First-principles data

r²SCAN gives Cu(Co) Σ11 (332)/[11̄0] symmetric tilt grain boundary, fcc Cu host with Co at the boundary (X_Cu substitutional at the GB, distance to GB plane 3.3 Å, one X atom per 1.20 nm²) (remark: this method missed its lab check) an impurity segregation energy with respect to the substitutional position in bulk Cu (negative = attractive) of 0.00 eV.